N-covered InP(110) at a coverage of 2.7 N atoms/nm², starting from the clean surface, reaction 1/2 N2(g) → N(surface), surface area of 1.47 nm² per cell
functional: RPBE//r²SCAN+rVV10
remark: r2SCAN+rVV10 missed its lab check on metals; a rebuilt layer, which a real surface needn't reach
average reaction energy from zero to this coverage: 0.47 eV
coverage-averaged reaction energy, 1.4 nm⁻² → this coverage: -0.03 eV

initially bare Si(111), with adatoms and rest atoms (2×2), after adsorbing 5.2 F per nm², reaction HF(g) → F(surface) + 1/2 H2(g), 1.53 nm² cell
functional: rev-vdW-DF2//r²SCAN+rVV10
remark: r2SCAN+rVV10 missed its lab check on metals; a rebuilt layer, which a real surface needn't reach
average reaction energy from zero to this coverage: -1.81 eV

N/Ru(10-10) with 17.4 N atoms nm⁻² adsorbed on the originally clean surface, reaction 1/2 N2(g) → N(surface), surface area of 0.92 nm² per cell
functional: RPBE//r²SCAN+rVV10
remark: r2SCAN+rVV10 missed its lab check; a rebuilt layer, which a real surface needn't reach; r2SCAN+rVV10's magnetism here may be an artefact
average reaction energy from zero to this coverage: 0.30 eV
coverage-averaged reaction energy, 13.1 nm⁻² → this coverage: 0.77 eV

originally bare rutile-type SnO2(110) slab with 4.7 O nm⁻² removed and 2 Br added in place of each, reaction O(surface) + 2 HBr(g) → 2 Br(surface) + H2O(g), surface area of 1.29 nm² per cell
functional: r²SCAN+rVV10
remark: not checked against measurements; sensitive to the slab's thickness
average reaction energy from zero to this coverage: -1.59 eV
coverage-averaged reaction energy, 3.1 nm⁻² → this coverage: -0.34 eV

N/Mo(211) with 4.1 N atoms nm⁻² adsorbed on the originally clean surface, reaction NH3(g) → N(surface) + 3/2 H2(g), surface area of 0.97 nm² per cell
functional: RPBE//r²SCAN+rVV10
remark: r2SCAN+rVV10 missed its lab check; a rebuilt layer, which a real surface needn't reach; r2SCAN+rVV10's magnetism here may be an artefact
average reaction energy from zero to this coverage: -0.37 eV

diamond(100)-(2×1), with one H on each dimer atom, after adsorbing 7.9 O per nm², reaction O(g) → O(surface), surface area of 1.01 nm² per cell
functional: HSE06//r²SCAN+rVV10
remark: r2SCAN+rVV10 missed its lab check on metals
average reaction energy from zero to this coverage: -4.49 eV

initially bare 4H-SiC(11-20) after adsorption of 3.7 HCl per nm², reaction HCl(g) → HCl(surface, split or whole), surface area of 1.07 nm² per cell
functional: HSE06//r²SCAN+rVV10
remark: r2SCAN+rVV10 missed its lab check on metals
average reaction energy from zero to this coverage: -3.34 eV
coverage-averaged reaction energy, 0.9 nm⁻² → this coverage: -3.39 eV

Br/Ag(111) with 13.9 Br atoms nm⁻² adsorbed on the originally clean surface, reaction 1/2 Br2(g) → Br(surface), surface area of 0.86 nm² per cell
functional: r²SCAN+rVV10
remark: this method missed its lab check; a rebuilt layer, which a real surface needn't reach
average reaction energy from zero to this coverage: -1.34 eV
coverage-averaged reaction energy, 10.4 nm⁻² → this coverage: -1.05 eV

Ge(111), with one H on each top Ge atom, after adsorbing 0.8 HCl per nm², reaction HCl(g) → HCl(surface, split or whole), 1.25 nm² cell
functional: HSE06//r²SCAN+rVV10
remark: r2SCAN+rVV10 missed its lab check on metals; a rebuilt layer, which a real surface needn't reach
average reaction energy from zero to this coverage: 0.21 eV

hydroxylated MgO(111) surface (13.1 bridging OH per nm²) after substitution of 1.1 OH per nm² with F, reaction OH(surface) + HF(g) → F(surface) + H2O(g), surface area of 0.92 nm² per cell
functional: r²SCAN+rVV10
remark: not checked against measurements
average reaction energy from zero to this coverage: -0.93 eV

initially unpassivated cubic TaN(100) with hydrogen adsorbed to an areal density of 7.8 atoms/nm², reaction 1/2 H2(g) → H(surface), surface area of 0.77 nm² per cell
functional: rev-vdW-DF2//r²SCAN+rVV10
remark: not checked against measurements; a rebuilt layer, which a real surface needn't reach; r2SCAN+rVV10's magnetism here may be an artefact; the starting surface has a lower form
coverage-averaged reaction energy, 5.2 nm⁻² → this coverage: -0.16 eV

initially bare α-Al2O3(0001), after replacing 5.1 O per nm² by S, reaction O(surface) + 1/2 S2(g) → S(surface) + 1/2 O2(g), surface area of 1.37 nm² per cell
functional: rev-vdW-DF2//r²SCAN+rVV10
remark: not checked against measurements; a rebuilt layer, which a real surface needn't reach
average reaction energy from zero to this coverage: 2.22 eV

restructured, hydroxylated tetragonal-phase SrTiO3(001) slab, SrO-terminated, with OH bridging pairs of Sr and lattice OH, 1.7 OH per square nanometre swapped for Cl, reaction OH(surface) + HCl(g) → Cl(surface) + H2O(g), surface area of 1.21 nm² per cell
functional: RPBE//r²SCAN+rVV10
remark: not checked against measurements
average reaction energy from zero to this coverage: -1.01 eV
coverage-averaged reaction energy, 0.8 nm⁻² → this coverage: -0.98 eV

initially bare Nb(110), after adsorbing 6.5 I per nm², reaction I(g) → I(surface), 0.92 nm² cell
functional: r²SCAN+rVV10
remark: this method missed its lab check
average reaction energy from zero to this coverage: -3.98 eV

TiSi2(C54)(001), rearranged from the bare surface, at 5.1 adsorbed Br per nm², reaction Br(g) → Br(surface), surface area of 1.57 nm² per cell
functional: rev-vdW-DF2//r²SCAN+rVV10
remark: not checked against measurements; a rebuilt layer, which a real surface needn't reach
average reaction energy from zero to this coverage: -3.63 eV

GaN(0001) surface precovered with 3/4 ML OH and 1/4 ML H2O atop Ga, with 7.6 HCl per nm² then adsorbed, reaction HCl(g) → HCl(surface, split or whole), surface area of 1.05 nm² per cell
functional: r²SCAN+rVV10
remark: not checked against measurements; a rebuilt layer, which a real surface needn't reach; the polar slab has an unscreened field; the starting surface has a lower form
average reaction energy from zero to this coverage: -1.34 eV
coverage-averaged reaction energy, 5.7 nm⁻² → this coverage: -0.95 eV

F/W(100) with 2.5 F atoms nm⁻² adsorbed on the originally clean surface, reaction F(g) → F(surface), surface area of 0.80 nm² per cell
functional: r²SCAN+rVV10
remark: this method missed its lab check; r2SCAN+rVV10's magnetism here may be an artefact
average reaction energy from zero to this coverage: -5.64 eV

Br-covered GaAs(110) at a coverage of 8.9 Br atoms/nm², starting from the clean surface, reaction HBr(g) → Br(surface) + 1/2 H2(g), surface area of 1.35 nm² per cell
functional: r²SCAN+rVV10
remark: this method missed its lab check on metals; a rebuilt layer, which a real surface needn't reach
average reaction energy from zero to this coverage: -1.00 eV

α-quartz SiO2(10-10) with 7.6 vicinal silanols per nm², after adsorbing 4.6 HCl per nm², reaction HCl(g) → HCl(surface, split or whole), surface area of 1.31 nm² per cell
functional: rev-vdW-DF2//r²SCAN+rVV10
remark: not checked against measurements
average reaction energy from zero to this coverage: -0.40 eV
coverage-averaged reaction energy, 3.1 nm⁻² → this coverage: -0.40 eV

formerly bare VN(100) after exchanging 1.5 N per nm² for Cl at 3 Cl per N, reaction N(surface) + 3/2 Cl2(g) → 3 Cl(surface) + 1/2 N2(g), surface area of 0.67 nm² per cell
functional: rev-vdW-DF2//r²SCAN+rVV10
remark: not checked against measurements; its electronic state is in doubt
average reaction energy from zero to this coverage: -4.05 eV

Br-covered ZrN(100) at a coverage of 7.2 Br atoms/nm², starting from the clean surface, reaction 1/2 Br2(g) → Br(surface), surface area of 0.84 nm² per cell
functional: r²SCAN+rVV10
remark: not checked against measurements
average reaction energy from zero to this coverage: -2.72 eV
coverage-averaged reaction energy, 4.8 nm⁻² → this coverage: -2.24 eV

MoS2 monolayer with an H adatom density of 1.4 nm⁻², reaction 1/2 H2(g) → H(surface), surface area of 1.40 nm² per cell
functional: HSE06//r²SCAN+rVV10
remark: not checked against measurements
average reaction energy from zero to this coverage: 1.34 eV

I/Rh(111) with 1.3 I atoms nm⁻² adsorbed on the originally clean surface, reaction I(g) → I(surface), surface area of 0.75 nm² per cell
functional: RPBE//r²SCAN+rVV10
remark: r2SCAN+rVV10 missed its lab check; its electronic state is in doubt; r2SCAN+rVV10's magnetism here may be an artefact
average reaction energy from zero to this coverage: -2.61 eV

originally adsorbate-free NiSi(010) (space group setting Pnma, shortest cell edge b) after an uptake of 7.1 S atoms/nm², reaction 1/2 S2(g) → S(surface), surface area of 1.13 nm² per cell
functional: r²SCAN+rVV10
remark: not checked against measurements; a rebuilt layer, which a real surface needn't reach; the starting surface has a lower form
average reaction energy from zero to this coverage: -2.51 eV
coverage-averaged reaction energy, 3.5 nm⁻² → this coverage: -2.18 eV